Computed values

(2×1)-reconstructed Ge(100) surface with one Ge–OH and one Ge–H per dimer, all Ge–OH on the same side of the row, C atom (in C2H5Zn; bonded to 2 H, C and Zn) of the adsorbed product of the step O-H* + ZnEt2 → O-ZnEt* + C2H6, adsorbed at an areal density of 0.78/nm² by r2SCAN+rVV10 (remark: the product may have lower forms) => minimum C–H bond length 1.09 Å, longest C-H bond distance 1.10 Å, length of the C–C bond 1.53 Å, length of the C–Zn bond 1.93 Å, height z (z = 0 at the top heavy atom of the adsorbate-free surface) 1.8 Å
the reaction Co(iPr-dad)2* → Co(CH3CH(CH3)NCHCNCH(CH3)CH3)(iPr-dad)* + H* on Si-terminated CoSi2(111) precovered with 2.0 N(CH3)2 per nm², 1.49 nm² cell, iPr-dad: 1,4-diisopropyl-1,4-diazabutadiene by harmonic transition-state theory on optB88-vdW//rev-vdW-DF2 (remark: the same calculation in rev-vdW-DF2 missed its lab check on clean surfaces' barriers; the barrier may be too high, as the path starts above the reactants' lowest state; may be too fast, as any rise to the separated fragments isn't counted) => log₁₀ of the forward rate constant kf (s⁻¹) at 200 °C 3.2, log₁₀ of the forward rate constant kf (s⁻¹) at 300 °C 4.8, log₁₀ of the forward rate constant kf (s⁻¹) at 400 °C 5.9
As on Si's site near the interface of SiO2 on Si(001) (model 3), 1.6 Å into the amorphous SiO2 from interface 2, at a site bonded to 4 O by TASK (remark: one site in one model; the same calculation in HSE06 missed its lab check) => trap energy ET − EV for the 0/-1 transition, referenced to the Si valence band 0.76 eV
amorphous In-Ga-Zn-O (In:Ga:Zn = 10:1:1), Zn atom (bonded to 4 O; 3.66 Å from the defect) at interstitial H (charge +1; as a hydroxyl; nearest metals In at 2.6 Å, Ga at 2.7 Å, In at 2.7 Å, In at 3.3 Å and In at 3.4 Å) by LAK on r2SCAN geometries (remark: such values missed their lab check; a learned potential made the glass; includes a lasting rearrangement of the glass) => ⁶⁷Zn quadrupolar coupling constant C_Q 19.1 MHz